DFT (r2SCAN) gives Cd2 O6 Te1 Zn1 (space group R3) a Bader partial charge averaged over Cd sites of 1.35 e, a Bader partial charge averaged over Zn sites of 1.43 e, a Bader partial charge averaged over Te sites of 3.39 e and a Bader partial charge averaged over O sites of -1.25 e.
r²SCAN+U gives Li1 Mn2 O8 P2 (space group P2₁) an energy above the convex hull of 15 meV/atom and a mass per unit volume of 3.49 g cm⁻³.
DFT (r2SCAN) gives B4 Cs1 H16 Y1 (space group I4₁/a) a hole effective mass m_h* in the (001) plane of 9.7 m_0 and a m_h* (∥ c) of 13 m_0.
DFT (r2SCAN) predicts that Ba2AgZn3Ge4 (space group P-4m2) has an EFG tensor eigenvalue V_zz for Ba of 2.62 ×10²¹ V/m², a barium electric field gradient (EFG) asymmetry parameter of 0.96, a size of the Ba NMR quadrupolar coupling C_Q of 15.0 MHz, a frequency of the uppermost Ba NQR line of 8.55 MHz, an EFG tensor eigenvalue V_zz for Ag of -1.31 ×10²¹ V/m² and a silver electric field gradient (EFG) asymmetry parameter of 0.00.
r²SCAN+rVV10 gives Cl6 Cu1 K2 Tl1 (space group I4/m) a formation energy of -1.47 eV/atom.
DFT (r2SCAN) gives Cu1 Ru2 Sc3 (space group Cmmm) a size of the Cu NMR quadrupolar coupling C_Q of 12.7 MHz and a frequency of the uppermost Cu NQR line of 6.37 MHz.
DFT (r2SCAN) predicts that Ga3 La3 Si1 (space group Imm2) has a K_0 of 60 GPa.
DFT (r2SCAN) gives Bi1 Pd15 Sn4 (space group P4/mmm) an interband contribution to ε_2 at 3 eV of 12 and an interband contribution to ε_2 at 5 eV of 6.2.
hybrid DFT (HSE06) gives Bi1 Ra1 Tl1 (space group P3m1) a calculated band-gap energy of 0.87 eV.
DFT (r2SCAN) gives La1 Sn6 Sr1 (space group P4/mmm) a Sr-4d N(E_F) per eV per Sr atom of 0.24, a La-5d N(E_F) per eV per La atom of 0.45, a La-4f N(E_F) per eV per La atom of 0.20, a Sn-5s N(E_F) per eV per Sn atom of 0.069 and a Sn-5p N(E_F) per eV per Sn atom of 0.41.
DFT (r2SCAN) gives Ca7 Ge1 N6 (space group Pbcn) an elastic tensor component C11 of 140 GPa, an elastic tensor component C12 of 36.0 GPa, an elastic tensor component C13 of 64.3 GPa, an elastic tensor component C22 of 178 GPa, an elastic tensor component C23 of 41.4 GPa and an elastic tensor component C33 of 154 GPa.
DFT (r2SCAN) predicts that Ba1 O6 Pu1 Rh1 (space group P3̄1c) has an atomic volume of 15.9 Å³ per atom.
r²SCAN+rVV10 predicts that NH₄Br phase III has a calculated band-gap energy of 4.88 eV.
DFT (r2SCAN) predicts that Nb4 Sn1 Ta1 (space group C2/m) has a reflectance at a wavelength of 450 nm of 51 %, a reflectance at a wavelength of 550 nm of 56 %, a reflectance at a wavelength of 633 nm of 56 % and a reflectance at a wavelength of 650 nm of 56 %.
DFT (r2SCAN) gives Ca2 Ga2 La1 Pd4 (space group C2/m) a real part of the dielectric function at 633 nm of -6.1 and a dielectric loss factor ε″ at 633 nm wavelength of 9.0.
r²SCAN+rVV10 gives S6 Tl3 Tm1 Y2 (space group C2/m) a closest Tm–S contact distance of 2.71 Å, a closest Y–S contact distance of 2.74 Å and a closest Tl–S contact distance of 3.20 Å.
DFT (r2SCAN) gives F1 La1 Mo2 O7 (space group P2/c) a calculated band-gap energy of 3.55 eV.
DFT (r2SCAN) gives Ir1 Sc2 Zr1 (space group Cmcm) a formation energy of -0.58 eV/atom.
r²SCAN+rVV10 predicts that Cd2 Rb2 S2 Se1 (space group C2/m) has an electron effective mass m_e* at 25° to [101] of 0.22 m_0, a b-axis electron effective mass of 0.27 m_0 and an electron effective mass m_e* at 8° to [101̄] of 0.36 m_0.
DFT (r2SCAN) predicts that P4 Te1 Y5 (space group Immm) has a K_0 of 85 GPa.
DFT (r2SCAN) predicts that TiAu3 (space group Pmmn) has a density of states at the Fermi level with spin-orbit coupling of 0.34 per eV per atom.
r²SCAN+SOC predicts that CaY2PtO6 (space group P21/c) has a VB spin splitting of 0.00 meV, a spin-splitting coefficient α_VB of 0.00 eV Å, a spin splitting of the conduction band of 0.00 meV and a conduction-band spin-splitting coefficient α of 0.00 eV Å.
r²SCAN+U predicts that Co1 Ga1 In1 O4 (space group Imma) has a mean local plus induced spin moment per Co atom of 3 μB.
DFT (r2SCAN) gives Au6GaAl3 (space group P21/m) a plasma energy ħω_p of 4.50 eV, a root-mean-square Fermi velocity of 7.45 ×10⁵ m/s, an electrical resistivity times electron MFP of 19.4 ×10⁻¹⁶ Ω m², a lowest Drude plasma frequency of 4.11 eV, a Drude plasma energy (maximum over directions) of 4.89 eV and a ρ × λ (best axis) of 16.9 ×10⁻¹⁶ Ω m².